Relaxed structures from a DFT study of Co on Cd's site in Mg3CdTe4 (P-43m)

They can include metastable forms and reference structures, such as a clean host or a free molecule. Learned potentials proposed many of the starting structures, and made any amorphous part.

A periodic cell (5 Cd, 1 Co, 18 Mg and 24 Te atoms, charge +1, net moment 4 μB), relaxed in HSE06:
48
Lattice="6.4584 -6.4584 6.4584 6.4584 -6.4584 -6.4584 6.4584 12.9167 0" pbc="T T T"
Te 7.954 -4.937 -4.928
Te 11.413 4.941 -4.927
Te 11.268 -1.664 -4.835
Te 8.102 1.664 -4.834
Mg 9.686 0.001 -3.253
Mg 9.677 -6.499 -3.249
Mg 6.425 -3.23 -3.241
Mg 12.942 3.231 -3.242
Mg 9.693 6.502 -3.247
Te 11.246 -4.826 -1.669
Te 8.1 -1.661 -1.675
Te 11.274 1.661 -1.673
Te 8.125 4.823 -1.671
Te 4.805 -4.802 -1.624
Te 14.53 -1.613 -1.616
Te 4.843 1.612 -1.613
Te 14.566 4.802 -1.628
Mg 9.697 -9.689 0.037
Cd 6.458 -6.459 -0.006
Cd 12.894 -6.419 -0.002
Mg 9.688 -3.221 -0.005
Mg 16.152 -3.213 -0.029
Cd 6.498 -0.038 -0.002
Cd 12.877 0.035 -0.002
Co 19.37 0.002 0.001
Mg 3.22 3.212 -0.029
Mg 9.684 3.222 -0.004
Cd 6.48 6.416 -0.003
Mg 9.674 9.692 0.035
Te 8.091 -4.824 1.624
Te 4.842 -1.661 1.646
Te 11.272 -1.623 1.635
Te 8.098 1.624 1.636
Te 14.528 1.663 1.648
Te 11.281 4.826 1.625
Te 11.263 -8.065 1.652
Te 8.106 8.069 1.65
Mg 6.493 -3.242 3.248
Mg 12.907 -3.223 3.224
Mg 9.686 0.001 3.246
Mg 6.462 3.223 3.225
Mg 9.665 -6.423 3.253
Mg 12.878 3.243 3.251
Mg 9.705 6.425 3.25
Te 4.95 -4.927 4.942
Te 8.076 -1.624 4.851
Te 11.297 1.623 4.853
Te 14.418 4.933 4.944

A periodic cell (5 Cd, 1 Co, 18 Mg and 24 Te atoms, net moment 3 μB), relaxed in HSE06:
48
Lattice="6.4584 -6.4584 6.4584 6.4584 -6.4584 -6.4584 6.4584 12.9167 0" pbc="T T T"
Co 6.455 -6.457 -6.452
Te 7.999 -4.918 -4.914
Te 11.37 4.921 -4.914
Te 11.273 -1.652 -4.839
Te 8.098 1.653 -4.839
Mg 9.656 -6.467 -3.263
Mg 6.45 -3.258 -3.267
Mg 12.919 3.26 -3.268
Mg 9.714 6.47 -3.262
Mg 9.686 0.002 -3.249
Te 11.256 -4.83 -1.658
Te 8.091 -1.656 -1.668
Te 11.283 1.656 -1.666
Te 8.115 4.829 -1.66
Te 4.81 -4.808 -1.628
Te 14.539 -1.627 -1.628
Te 4.834 1.627 -1.626
Te 14.561 4.809 -1.63
Te 1.543 -1.542 -1.529
Te 17.826 1.544 -1.528
Mg 9.711 -9.705 0.007
Cd 6.457 -6.459 -0.006
Cd 12.896 -6.443 -0.001
Mg 9.685 -3.227 -0.004
Mg 16.17 -3.195 0.002
Cd 6.464 -0.037 -0.003
Cd 12.91 0.034 -0.004
Mg 3.202 3.195 0.002
Mg 9.687 3.227 -0.005
Cd 6.478 6.44 -0.001
Mg 9.659 9.707 0.007
Te 8.091 -4.824 1.636
Te 11.279 -1.622 1.627
Te 8.092 1.624 1.627
Te 11.28 4.826 1.636
Te 11.262 -8.073 1.652
Te 4.833 -1.662 1.655
Te 14.537 1.664 1.655
Te 8.107 8.075 1.652
Mg 12.913 -3.225 3.224
Mg 9.686 0.001 3.24
Mg 6.456 3.225 3.225
Mg 9.653 -6.457 3.269
Mg 6.457 -3.265 3.271
Mg 12.912 3.266 3.271
Mg 9.717 6.46 3.268
Te 8.084 -1.631 4.839
Te 11.288 1.631 4.841

A periodic cell (5 Cd, 1 Co, 18 Mg and 24 Te atoms, charge -1, net moment 2 μB), relaxed in HSE06:
48
Lattice="6.4584 -6.4584 6.4584 6.4584 -6.4584 -6.4584 6.4584 12.9167 0" pbc="T T T"
Te 7.952 -4.941 -4.936
Te 11.396 4.961 -4.935
Te 11.268 -1.648 -4.835
Te 8.097 1.652 -4.836
Mg 9.608 -6.424 -3.295
Mg 6.478 -3.287 -3.291
Mg 12.882 3.303 -3.298
Mg 9.748 6.439 -3.287
Mg 12.91 -3.228 -3.224
Mg 9.685 0.004 -3.234
Mg 6.456 3.23 -3.222
Te 11.254 -4.833 -1.652
Te 8.083 -1.65 -1.655
Te 11.29 1.657 -1.656
Te 4.82 -4.817 -1.629
Te 1.594 -1.593 -1.559
Te 14.556 -1.638 -1.63
Te 4.816 1.64 -1.622
Te 8.112 4.835 -1.65
Te 14.554 4.818 -1.634
Te 17.813 1.559 -1.507
Mg 9.717 -9.709 -0.02
Cd 6.459 -6.46 -0.006
Cd 12.901 -6.458 -0.004
Mg 9.674 -3.235 0.004
Cd 6.439 -0.031 -0.003
Cd 12.935 0.028 -0.009
Mg 9.695 3.238 0.004
Cd 6.473 6.457 0.003
Mg 9.663 9.702 -0.008
Mg 16.208 -3.158 0.057
Mg 3.155 3.163 0.056
Te 11.272 -8.078 1.648
Te 11.283 -1.623 1.627
Te 8.087 1.627 1.628
Te 8.084 -4.82 1.655
Te 4.82 -1.649 1.661
Te 14.547 1.652 1.65
Te 11.279 4.831 1.655
Te 8.098 8.084 1.658
Mg 9.686 0.002 3.245
Mg 9.65 -6.488 3.275
Mg 6.407 -3.278 3.297
Mg 12.945 3.265 3.278
Mg 9.735 6.508 3.296
Te 8.092 -1.64 4.833
Te 11.278 1.641 4.842
Co 12.95 6.42 6.36

A periodic cell (5 Cd, 1 Co, 18 Mg and 24 Te atoms, charge +3), relaxed in HSE06:
48
Lattice="6.4584 -6.4584 6.4584 6.4584 -6.4584 -6.4584 6.4584 12.9167 0" pbc="T T T"
Te 7.865 -5.059 -5.079
Te 11.509 5.06 -5.076
Te 8.111 1.68 -4.842
Mg 9.689 -0.002 -3.285
Mg 9.738 -6.55 -3.224
Mg 6.366 -3.194 -3.235
Mg 13.008 3.187 -3.233
Mg 9.639 6.555 -3.222
Te 11.225 -4.811 -1.687
Te 8.112 -1.688 -1.718
Te 11.269 1.679 -1.715
Te 8.151 4.807 -1.693
Te 8.112 -8.112 -1.648
Te 4.814 -4.812 -1.64
Te 14.498 -1.591 -1.611
Te 4.879 1.584 -1.608
Te 1.402 -1.394 -1.393
Te 17.955 1.398 -1.401
Mg 16.094 -3.254 -0.115
Mg 3.281 3.253 -0.122
Cd 12.881 -6.367 -0.007
Mg 9.694 -3.206 -0.007
Cd 6.55 -0.059 -0.007
Cd 12.83 0.047 -0.004
Co 19.368 0.005 0.004
Mg 9.681 3.2 -0.014
Cd 6.497 6.362 -0.01
Cd 12.922 6.45 -0.007
Mg 9.666 -9.659 0.079
Mg 9.713 9.654 0.075
Te 11.248 -8.042 1.642
Te 8.082 -4.834 1.612
Te 4.864 -1.682 1.645
Te 11.265 -1.618 1.639
Te 8.109 1.616 1.637
Te 14.506 1.682 1.647
Te 4.804 4.774 1.613
Te 11.29 4.829 1.608
Te 8.124 8.045 1.637
Mg 9.695 -6.35 3.229
Mg 6.566 -3.226 3.233
Mg 12.907 -3.215 3.208
Mg 9.685 -0.001 3.246
Mg 6.464 3.211 3.208
Mg 12.802 3.22 3.234
Mg 9.677 6.346 3.223
Te 8.049 -1.606 4.872
Te 11.321 1.602 4.877

A periodic cell (5 Cd, 1 Co, 18 Mg and 24 Te atoms, charge +3), relaxed in HSE06:
48
Lattice="6.4584 -6.4584 6.4584 6.4584 -6.4584 -6.4584 6.4584 12.9167 0" pbc="T T T"
Te 7.99 -4.922 -4.972
Te 11.356 4.957 -4.972
Mg 9.672 -6.508 -3.295
Mg 6.421 -3.26 -3.311
Mg 9.685 -0.006 -3.267
Mg 12.947 3.262 -3.316
Mg 9.698 6.509 -3.287
Te 11.227 -4.841 -1.69
Te 8.083 -1.678 -1.701
Te 11.284 1.682 -1.71
Te 8.139 4.85 -1.679
Te 14.537 4.82 -1.66
Te 4.831 -4.818 -1.647
Te 14.504 -1.618 -1.625
Te 4.865 1.612 -1.627
Te 1.553 -1.54 -1.475
Te 17.815 1.532 -1.454
Cd 6.459 -6.459 -0.035
Cd 12.88 -6.447 -0.011
Mg 3.258 -3.239 -0.009
Mg 9.671 -3.245 -0.012
Mg 16.135 -3.217 -0.027
Cd 6.495 -0.054 -0.015
Co 0.017 -0.015 -0.003
Cd 12.888 0.047 -0.017
Mg 3.249 3.208 -0.032
Mg 9.705 3.238 -0.022
Mg 16.108 3.241 0.005
Cd 6.504 6.428 -0.006
Te 11.231 -8.068 1.638
Te 14.531 -4.808 1.601
Te 11.266 -1.622 1.612
Te 8.11 1.623 1.616
Te 4.829 4.813 1.605
Te 8.14 8.077 1.646
Te 8.079 -4.856 1.655
Te 4.871 -1.692 1.665
Te 14.497 1.683 1.658
Te 11.301 4.841 1.656
Mg 12.927 -3.214 3.226
Mg 6.459 3.209 3.219
Mg 9.675 -6.448 3.275
Mg 6.499 -3.283 3.292
Mg 9.694 -0.005 3.252
Mg 12.901 3.269 3.295
Mg 9.701 6.417 3.268
Te 8.079 -1.624 4.853
Te 11.296 1.626 4.86

A periodic cell (5 Cd, 1 Co, 18 Mg and 24 Te atoms, charge -3), relaxed in HSE06:
48
Lattice="6.4584 -6.4584 6.4584 6.4584 -6.4584 -6.4584 6.4584 12.9167 0" pbc="T T T"
Te 7.873 -4.935 -4.975
Te 8.148 1.709 -4.853
Te 11.486 4.923 -4.856
Te 11.258 -1.662 -4.84
Mg 9.575 -6.382 -3.351
Mg 6.444 -3.275 -3.275
Mg 9.695 0.034 -3.264
Mg 9.794 6.449 -3.298
Mg 6.48 3.213 -3.239
Mg 12.976 3.248 -3.247
Te 8.222 -8.163 -1.67
Te 11.235 -4.793 -1.739
Te 8.096 -1.621 -1.672
Te 8.132 4.822 -1.701
Te 4.759 -4.738 -1.633
Te 14.606 -1.621 -1.639
Te 4.811 1.635 -1.632
Te 11.313 1.634 -1.646
Mg 3.108 -3.1 -0.081
Cd 12.927 6.427 -0.096
Mg 9.837 -9.766 -0.044
Cd 12.876 -6.499 0.002
Mg 9.692 -3.238 -0.031
Cd 6.447 -0.017 -0.02
Cd 12.967 0.012 0.006
Co 19.243 0.008 0.035
Mg 9.704 3.248 -0.02
Cd 6.514 6.475 0.014
Mg 16.289 -3.114 0.061
Mg 3.132 3.146 0.051
Te 8.104 -4.807 1.617
Te 4.794 -1.611 1.609
Te 11.295 -1.633 1.615
Te 8.101 1.636 1.614
Te 14.593 1.656 1.633
Te 11.19 -8.106 1.747
Te 11.284 4.795 1.657
Te 8.179 8.106 1.677
Mg 6.451 -3.238 3.204
Mg 9.718 0.013 3.236
Mg 6.462 3.256 3.222
Mg 9.553 -6.504 3.334
Mg 12.99 3.306 3.282
Mg 9.825 6.517 3.308
Te 8.142 -1.673 4.758
Te 11.311 1.674 4.809
Te 5.05 -4.905 4.903
Te 14.306 5.026 5.004

A periodic cell (5 Cd, 1 Co, 18 Mg and 24 Te atoms, charge -3, net moment 2 μB), relaxed in HSE06:
48
Lattice="6.4584 -6.4584 6.4584 6.4584 -6.4584 -6.4584 6.4584 12.9167 0" pbc="T T T"
Te 7.935 -4.913 -4.958
Te 11.254 -1.669 -4.824
Te 8.149 1.714 -4.82
Te 11.417 4.886 -4.829
Mg 9.613 -6.39 -3.329
Mg 6.454 -3.261 -3.273
Mg 9.696 0.029 -3.261
Mg 9.753 6.459 -3.268
Mg 6.472 3.218 -3.239
Mg 12.975 3.229 -3.235
Te 8.208 -8.161 -1.692
Te 11.233 -4.762 -1.743
Te 4.765 -4.738 -1.656
Te 8.102 -1.624 -1.677
Te 8.137 4.796 -1.699
Te 14.606 -1.62 -1.643
Te 4.82 1.637 -1.633
Te 11.307 1.634 -1.647
Mg 3.14 -3.127 -0.063
Cd 12.928 6.433 -0.069
Mg 9.797 -9.734 -0.03
Cd 12.876 -6.494 -0.003
Mg 9.697 -3.223 -0.029
Mg 16.246 -3.157 0.043
Cd 6.457 -0.011 -0.02
Cd 12.962 0.006 0.006
Co 19.233 0.005 0.041
Mg 3.159 3.175 0.025
Mg 9.7 3.233 -0.013
Cd 6.506 6.467 0.007
Te 8.121 -4.785 1.626
Te 4.802 -1.617 1.61
Te 11.296 -1.631 1.618
Te 8.103 1.637 1.621
Te 14.589 1.66 1.633
Te 11.274 4.772 1.665
Te 8.178 8.115 1.678
Te 11.187 -8.123 1.753
Mg 6.468 -3.224 3.195
Mg 9.718 0.012 3.228
Mg 6.469 3.257 3.219
Mg 9.58 -6.478 3.311
Mg 12.985 3.295 3.273
Mg 9.799 6.503 3.279
Te 8.15 -1.673 4.745
Te 11.303 1.681 4.793
Te 4.993 -4.869 4.88
Te 14.37 4.997 4.979

A periodic cell (5 Cd, 1 Co, 18 Mg and 24 Te atoms, charge +2, net moment 5 μB), relaxed in DD-RSH-CAM:
48
Lattice="6.4584 -6.4584 6.4584 6.4584 -6.4584 -6.4584 6.4584 12.9167 0" pbc="T T T"
Te 8.035 -4.889 -4.876
Te 11.334 4.895 -4.876
Te 11.284 -1.644 -4.831
Te 8.082 1.65 -4.835
Mg 9.666 -6.46 -3.272
Mg 6.451 -3.266 -3.278
Mg 12.918 3.268 -3.279
Mg 9.704 6.463 -3.27
Mg 12.925 -3.225 -3.219
Mg 9.684 -0.003 -3.243
Mg 6.447 3.223 -3.214
Te 11.261 -4.827 -1.654
Te 8.084 -1.663 -1.67
Te 11.282 1.665 -1.671
Te 8.111 4.83 -1.658
Te 11.339 -11.339 -1.567
Te 8.109 -8.101 -1.632
Te 1.574 -1.575 -1.566
Te 14.552 -1.617 -1.628
Te 4.818 1.617 -1.625
Te 11.264 8.106 -1.63
Cd 12.9 -6.465 0.004
Mg 3.215 -3.197 -0.02
Mg 9.675 -3.235 -0.012
Mg 16.164 -3.192 0.02
Cd 6.474 -0.02 -0.007
Cd 12.902 0.015 -0.007
Mg 3.211 3.192 0.019
Mg 9.693 3.234 -0.008
Mg 16.156 3.201 -0.022
Cd 6.48 6.455 0.005
Cd 12.914 6.456 -0.05
Te 11.249 -8.098 1.647
Te 11.261 -1.631 1.64
Te 8.107 1.63 1.643
Te 8.121 8.102 1.649
Te 8.087 -4.835 1.657
Te 4.836 -1.657 1.658
Te 14.532 1.663 1.654
Te 11.284 4.835 1.657
Mg 9.664 -6.483 3.26
Mg 6.446 -3.257 3.262
Mg 9.687 0.001 3.27
Mg 12.925 3.259 3.268
Mg 9.708 6.484 3.256
Te 8.088 -1.648 4.843
Te 11.284 1.646 4.846
Co 6.457 -6.457 6.456

A periodic cell (5 Cd, 1 Co, 18 Mg and 24 Te atoms, charge +1, net moment 2 μB), relaxed in DD-RSH-CAM:
48
Lattice="6.4584 -6.4584 6.4584 6.4584 -6.4584 -6.4584 6.4584 12.9167 0" pbc="T T T"
Co 6.457 -6.458 -6.456
Te 8.035 -4.887 -4.874
Te 11.334 4.89 -4.874
Te 11.274 -1.65 -4.831
Te 8.095 1.653 -4.831
Mg 6.454 -3.262 -3.255
Mg 9.685 0.001 -3.253
Mg 12.914 3.263 -3.255
Mg 9.664 -6.455 -3.248
Mg 9.708 6.46 -3.248
Te 8.094 -1.651 -1.664
Te 11.277 1.649 -1.662
Te 8.105 4.824 -1.652
Te 8.105 -8.104 -1.629
Te 11.27 -4.823 -1.65
Te 1.576 -1.576 -1.569
Te 14.548 -1.627 -1.631
Te 4.826 1.628 -1.629
Te 17.793 1.578 -1.567
Te 11.267 8.105 -1.626
Cd 6.458 -6.46 -0.012
Cd 12.904 -6.452 -0.007
Mg 3.212 -3.21 -0.008
Mg 9.682 -3.23 -0.015
Mg 16.161 -3.195 0.004
Cd 6.469 -0.025 -0.014
Cd 12.906 0.023 -0.013
Mg 3.211 3.195 0.004
Mg 9.689 3.23 -0.016
Mg 16.158 3.213 -0.007
Cd 6.47 6.448 -0.008
Te 8.097 -4.822 1.639
Te 11.27 -1.629 1.639
Te 8.099 1.632 1.639
Te 11.273 4.824 1.638
Te 11.266 -8.091 1.661
Te 4.83 -1.651 1.667
Te 14.54 1.654 1.666
Te 8.104 8.094 1.66
Mg 12.912 -3.23 3.226
Mg 9.685 0.002 3.245
Mg 6.456 3.232 3.226
Mg 9.71 6.463 3.249
Mg 9.662 -6.461 3.252
Mg 6.462 -3.263 3.253
Mg 12.907 3.263 3.254
Te 8.091 -1.644 4.839
Te 11.28 1.642 4.841

A periodic cell (5 Cd, 1 Co, 18 Mg and 24 Te atoms, net moment 3 μB), relaxed in DD-RSH-CAM:
48
Lattice="6.4584 -6.4584 6.4584 6.4584 -6.4584 -6.4584 6.4584 12.9167 0" pbc="T T T"
Co 6.456 -6.457 -6.452
Te 8.037 -4.88 -4.877
Te 11.332 4.883 -4.877
Te 11.273 -1.653 -4.831
Te 8.097 1.654 -4.832
Mg 9.669 -6.467 -3.251
Mg 6.449 -3.246 -3.255
Mg 12.919 3.248 -3.256
Mg 9.701 6.47 -3.251
Mg 9.686 0.002 -3.249
Te 11.259 -4.82 -1.657
Te 8.1 -1.654 -1.667
Te 11.274 1.654 -1.665
Te 8.113 4.819 -1.659
Te 4.809 -4.807 -1.633
Te 1.58 -1.579 -1.567
Te 14.538 -1.634 -1.632
Te 4.835 1.633 -1.63
Te 17.789 1.581 -1.566
Te 14.562 4.808 -1.635
Mg 9.701 -9.695 0.011
Cd 6.457 -6.459 -0.005
Cd 12.899 -6.442 -0.002
Mg 9.686 -3.225 -0.004
Mg 16.157 -3.207 -0.001
Cd 6.468 -0.033 -0.004
Cd 12.907 0.031 -0.005
Mg 3.214 3.208 -0.001
Mg 9.685 3.225 -0.004
Cd 6.475 6.438 -0.003
Mg 9.668 9.697 0.011
Te 8.096 -4.818 1.637
Te 11.275 -1.626 1.631
Te 8.096 1.628 1.631
Te 11.274 4.82 1.637
Te 11.263 -8.076 1.653
Te 4.83 -1.661 1.655
Te 14.54 1.663 1.655
Te 8.106 8.078 1.653
Mg 12.912 -3.224 3.222
Mg 9.686 0.001 3.237
Mg 6.456 3.224 3.223
Mg 9.665 -6.451 3.259
Mg 6.462 -3.253 3.261
Mg 12.907 3.254 3.261
Mg 9.705 6.454 3.258
Te 8.091 -1.631 4.835
Te 11.282 1.631 4.837

A periodic cell (5 Cd, 1 Co, 18 Mg and 24 Te atoms, charge -1, net moment 2 μB), relaxed in DD-RSH-CAM:
48
Lattice="6.4584 -6.4584 6.4584 6.4584 -6.4584 -6.4584 6.4584 12.9167 0" pbc="T T T"
Te 7.982 -4.914 -4.912
Te 11.369 4.932 -4.91
Te 11.268 -1.649 -4.83
Te 8.097 1.653 -4.83
Mg 9.617 -6.424 -3.287
Mg 6.477 -3.28 -3.284
Mg 12.882 3.294 -3.289
Mg 9.741 6.439 -3.281
Mg 12.91 -3.228 -3.225
Mg 9.685 0.004 -3.234
Mg 6.456 3.23 -3.223
Te 11.255 -4.825 -1.653
Te 8.09 -1.651 -1.656
Te 11.282 1.656 -1.656
Te 8.111 4.827 -1.651
Te 4.817 -4.815 -1.633
Te 1.611 -1.61 -1.581
Te 14.556 -1.644 -1.634
Te 4.815 1.645 -1.626
Te 14.557 4.815 -1.638
Te 17.793 1.578 -1.535
Mg 9.715 -9.706 -0.019
Cd 6.459 -6.461 -0.004
Cd 12.903 -6.457 -0.005
Mg 9.675 -3.233 0.005
Cd 6.441 -0.03 -0.003
Cd 12.932 0.026 -0.009
Mg 9.694 3.237 0.004
Cd 6.471 6.457 0.002
Mg 9.665 9.699 -0.009
Mg 16.2 -3.167 0.053
Mg 3.164 3.172 0.052
Te 11.271 -8.081 1.65
Te 11.279 -1.627 1.63
Te 8.091 1.631 1.631
Te 8.089 -4.815 1.657
Te 4.816 -1.65 1.661
Te 14.55 1.653 1.652
Te 11.273 4.825 1.657
Te 8.099 8.087 1.659
Mg 9.686 0.002 3.243
Mg 9.656 -6.486 3.27
Mg 6.409 -3.271 3.291
Mg 12.943 3.26 3.273
Mg 9.727 6.505 3.289
Te 8.097 -1.641 4.828
Te 11.273 1.642 4.837
Co 12.948 6.422 6.367

A periodic cell (5 Cd, 1 Co, 18 Mg and 24 Te atoms, charge +3), relaxed in DD-RSH-CAM:
48
Lattice="6.4584 -6.4584 6.4584 6.4584 -6.4584 -6.4584 6.4584 12.9167 0" pbc="T T T"
Te 11.38 4.945 -5.137
Te 8.018 -4.894 -5.013
Te 8.098 1.66 -4.838
Mg 12.961 3.299 -3.375
Mg 9.754 6.519 -3.362
Mg 9.654 -6.462 -3.31
Mg 6.454 -3.264 -3.308
Mg 9.689 -0.014 -3.275
Te 11.292 1.715 -1.753
Te 8.091 -8.09 -1.675
Te 4.841 -4.827 -1.674
Te 11.229 -4.835 -1.669
Te 8.105 -1.678 -1.684
Te 8.179 4.859 -1.744
Te 14.475 -1.635 -1.638
Te 4.882 1.642 -1.602
Te 7.999 11.322 -1.376
Te 17.776 1.516 -1.347
Mg 16.104 -3.26 -0.1
Mg 9.702 3.251 -0.071
Cd 12.848 -6.445 0.003
Mg 3.31 -3.285 0.028
Mg 9.651 -3.272 -0.01
Cd 6.482 -0.081 -0.026
Co 0.037 0.024 -0.011
Cd 12.869 0.062 -0.041
Mg 3.26 3.252 -0.043
Cd 6.545 6.433 -0.036
Cd 12.918 6.452 -0.024
Mg 16.079 3.292 0.05
Te 11.246 -1.646 1.597
Te 8.124 1.662 1.621
Te 4.839 4.826 1.6
Te 11.283 4.822 1.647
Te 11.22 -8.05 1.727
Te 8.067 -4.86 1.68
Te 4.886 -1.696 1.738
Te 14.472 1.685 1.679
Te 8.169 8.046 1.686
Mg 12.917 -3.206 3.202
Mg 9.665 -0.039 3.214
Mg 6.424 3.211 3.201
Mg 9.633 -6.429 3.346
Mg 12.863 3.267 3.316
Mg 9.731 6.403 3.312
Mg 6.495 -3.317 3.353
Te 11.274 1.566 4.831
Te 8.069 -1.614 4.871

A periodic cell (5 Cd, 1 Co, 18 Mg and 24 Te atoms, charge +3, net moment 2 μB), relaxed in DD-RSH-CAM with forces of up to 0.11 eV/Å left:
48
Lattice="6.4584 -6.4584 6.4584 6.4584 -6.4584 -6.4584 6.4584 12.9167 0" pbc="T T T"
Te 8.024 -4.897 -4.874
Te 11.265 4.91 -4.945
Te 11.273 -1.629 -4.814
Te 8.04 1.599 -4.781
Mg 9.668 -6.457 -3.259
Mg 13.016 3.255 -3.334
Mg 9.689 6.574 -3.281
Mg 6.563 -3.229 -3.2
Mg 12.822 -3.231 -3.182
Mg 9.718 0.021 -3.232
Te 8.077 -8.073 -1.68
Te 4.834 -4.759 -1.659
Te 11.331 1.709 -1.743
Te 8.103 4.903 -1.728
Te 11.213 -4.861 -1.601
Te 14.529 -1.675 -1.638
Te 8.181 -1.619 -1.596
Te 17.749 1.464 -1.556
Te 4.848 1.684 -1.587
Te 8.032 11.315 -1.556
Mg 9.707 3.298 -0.177
Cd 12.977 -6.435 -0.086
Cd 6.356 -0.133 -0.095
Cd 12.913 0.034 -0.051
Mg 16.146 3.227 -0.126
Mg 16.101 -3.296 -0.007
Mg 3.264 -3.189 0.002
Co 0.084 -0.006 -0.009
Cd 6.447 6.448 -0.014
Cd 12.886 6.442 -0.021
Mg 9.681 -3.26 0.076
Mg 3.217 3.214 0.063
Te 8.074 -4.88 1.648
Te 11.305 -1.611 1.61
Te 14.544 1.735 1.599
Te 11.236 4.782 1.597
Te 8.142 8.082 1.591
Te 11.223 -8.152 1.706
Te 4.871 -1.66 1.722
Te 8.2 1.746 1.692
Mg 12.906 -3.193 3.227
Mg 12.88 3.258 3.24
Mg 9.655 6.384 3.198
Mg 9.661 -6.424 3.31
Mg 6.484 -3.33 3.273
Mg 9.707 -0.089 3.266
Te 8.085 -1.71 4.848
Te 11.251 1.628 4.809

A periodic cell (5 Cd, 1 Co, 18 Mg and 24 Te atoms, charge -3), relaxed in DD-RSH-CAM:
48
Lattice="6.4584 -6.4584 6.4584 6.4584 -6.4584 -6.4584 6.4584 12.9167 0" pbc="T T T"
Te 8 -4.862 -4.857
Te 11.413 4.935 -4.928
Te 11.238 -1.674 -4.819
Te 8.143 1.714 -4.817
Mg 9.647 -6.421 -3.274
Mg 6.445 -3.23 -3.253
Mg 9.692 0.018 -3.252
Mg 12.917 3.289 -3.281
Mg 9.756 6.434 -3.3
Te 8.172 -8.159 -1.689
Te 11.254 -4.775 -1.692
Te 4.757 -4.749 -1.682
Te 8.094 -1.614 -1.656
Te 14.581 -1.626 -1.659
Te 11.303 1.651 -1.664
Te 8.144 4.787 -1.721
Te 4.802 1.635 -1.641
Mg 9.776 -9.747 -0.059
Cd 12.919 -6.47 0.001
Cd 6.48 -6.449 -0.047
Mg 9.691 -3.211 -0.006
Mg 16.23 -3.153 0.021
Co 0.101 0.007 0.031
Cd 6.432 -0.008 0.007
Cd 12.953 0.017 -0.019
Mg 3.163 3.186 0.026
Mg 9.696 3.237 -0.016
Cd 6.511 6.49 0.006
Mg 9.62 9.749 -0.04
Te 4.801 -1.647 1.645
Te 11.296 -1.615 1.624
Te 8.096 1.645 1.625
Te 14.579 1.653 1.619
Te 11.218 -8.111 1.686
Te 8.121 -4.753 1.67
Te 11.255 4.793 1.654
Te 8.172 8.15 1.719
Mg 12.917 -3.235 3.226
Mg 9.692 0.009 3.232
Mg 6.456 3.254 3.219
Mg 12.941 3.259 3.223
Mg 9.612 -6.483 3.266
Mg 6.411 -3.276 3.266
Mg 9.78 6.512 3.282
Te 8.116 -1.681 4.762
Te 11.264 1.685 4.77
Te 4.976 -4.946 4.944
Te 14.435 4.893 4.88

A periodic cell (6 Cd, 18 Mg and 24 Te atoms), relaxed in DD-RSH-CAM:
48
Lattice="6.4584 -6.4584 6.4584 6.4584 -6.4584 -6.4584 6.4584 12.9167 0" pbc="T T T"
Te 8.106 -4.823 -4.832
Te 11.291 -1.637 -4.825
Te 8.099 1.633 -4.813
Te 11.278 4.829 -4.821
Mg 9.7 -6.451 -3.235
Mg 6.49 -3.224 -3.229
Mg 9.705 0.003 -3.23
Mg 12.934 3.241 -3.248
Mg 9.695 6.488 -3.24
Te 11.289 1.655 -1.653
Te 8.106 4.836 -1.656
Te 8.107 -8.087 -1.649
Te 4.836 -4.805 -1.646
Te 11.288 -4.823 -1.636
Te 1.65 -1.644 -1.636
Te 8.123 -1.64 -1.634
Te 14.554 -1.643 -1.639
Te 4.836 1.64 -1.637
Mg 9.694 -9.677 -0.011
Cd 6.462 -6.462 -0.01
Cd 12.937 -6.462 -0.015
Mg 3.245 -3.227 0.003
Mg 9.701 -3.237 0.016
Mg 16.141 -3.231 0.006
Cd 6.458 -0.021 -0.015
Cd 12.919 0.014 -0.012
Mg 3.243 3.229 0.002
Mg 9.689 3.239 -0.021
Cd 6.463 6.459 -0.015
Te 11.287 -8.104 1.643
Te 8.105 -4.836 1.639
Te 4.837 -1.643 1.647
Te 11.286 -1.625 1.636
Te 8.098 1.638 1.619
Te 14.556 1.662 1.634
Te 11.277 4.821 1.633
Te 8.103 8.095 1.628
Mg 9.698 -6.46 3.24
Mg 6.472 -3.247 3.234
Mg 12.922 -3.219 3.227
Mg 9.687 0.006 3.226
Mg 6.463 3.224 3.228
Mg 12.913 3.239 3.234
Mg 9.682 6.45 3.226
Te 8.107 -1.647 4.815
Te 11.274 1.645 4.819
Te 11.277 8.093 4.816
Cd 6.461 -6.459 6.448
